Crystal	Space group	Theory	Remark	E_form [eV atom⁻¹]
Ta4W3Mo4	C2/m	GGA-PBEsol	-	-0.10
VTe2	R3m	vdW-DF2	doubtful: it includes the strain energy of another functional's geometry	-0.15
AlGa7P4As4	P-1	GGA-PBEsol	-	-0.06
Sc2Ag3Ga2	Cmmm	r²SCAN	-	-0.36